First-principles data

BiGa3O6 [C2/c] / r2SCAN+rVV10 / calculated lowest direct bandgap: 3.32 eV
Nb<sub>3</sub>SbH [P4<sub>2</sub>/mmc, #131] / r2SCAN / density ρ: 8.72 g/cm³ / cohesive energy (E<sub>coh</sub>): 5.16 eV atom⁻¹ / DOS(E<sub>F</sub>): 0.394 per eV per atom